Calculated properties

According to RS-DDH, MgHg₂STe₂ in Cm, No. 8 (pressurized to 1.5 GPa) has a calculated bandgap energy of 0.85 eV.
At the HSE06 level, Sc₃O₄At in P4/mmm, No. 123 shows a calculated bandgap energy of 1.88 eV.
According to PBEsol0, Cs₄ZnCdSb₂H₂ in Pm, No. 6 (+1% strain applied along the [001] axis) has a calculated bandgap energy of 2.50 eV.
According to LDA, the lithium hafnium iridium silicide LiHfIrSi in F4̄3m, No. 216 has a calculated bandgap energy of 1.63 eV.
At the r2SCAN level, Fe₇Cr₆ intermetallic in R3̄m, No. 166 (remark: doubtful) shows a calculated bandgap energy of 0.00 eV.
According to HSEsol, the scandium magnesium zinc oxide Sc₆MgZnO₂ in Fm3̄m, No. 225 (-0.8% isotropic strain within the (110) plane) has a calculated bandgap energy of 0.00 eV.
According to r²SCAN+rVV10, Sn3HfSSe7 in Cm has a calculated bandgap energy of 0.19 eV.
At the r²SCAN-L level, the barium aluminum oxide BaAl₄O₇ in C2/c, No. 15 (+2.4% strain applied along the [001] axis) shows a calculated bandgap energy of 4.11 eV.
According to revM06, K₂InAsI₆ in R3, No. 146 has a calculated bandgap energy of 2.25 eV.
At the HLE17 level, the tin sulfide SnS₂ in R3̄m, No. 166 (+1.2% strain applied along the [11̄00] axis) shows a calculated bandgap energy of 1.68 eV. Experimentally, unstrained SnS2 (CdI2 type, berndtite, P-3m1) has a band gap of 2.2 eV.
According to r²SCAN+SOC, Magnéli phase V₉O₁₇ (remark: doubtful: the cells may differ in a second way, such as a distortion that only some of them made, so their differences needn't come from the stated change) has a calculated bandgap energy of 0.00 eV.
According to PBEsol, La₆TiNbBi₁₀ intermetallic in P3̄1m, No. 162 (-1% isotropic strain within the (0001) plane) has a calculated bandgap energy of 0.00 eV.
According to CAM-B3LYP, Cd₂Be₄Se₃Te₃ in P3m1, No. 156 has a calculated bandgap energy of 3.94 eV.
According to PBEsol, Ru₃Ni₃Ge₂Si₂ in Cm, No. 8 ((010) plane strained biaxially by +1%, remaining dimensions unchanged) has a calculated bandgap energy of 0.00 eV.
According to PBEsol, the manganese cobalt silicide Mn₅Co₆Si in Immm, No. 71 has a calculated bandgap energy of 0.00 eV.
At the HSE06 level, Ba5Ga5Sn in P-6m2 shows a calculated bandgap energy of 0.00 eV.